DFT results

Within DFT-PBE, MnFeCoPd (Amm2, no. 38) (-1.5% biaxial strain in the (001) plane) is found to have a density of states within about 0.2 eV of the Fermi level of 0.849 states/eV per atom, a spin polarisation near the Fermi level of -60.44 %, a largest spin moment on one atom of 3.545 μB, an energy relative to the unstrained cell of 5.773 meV/atom and a mean in-plane stress, positive in tension of -4.655 GPa.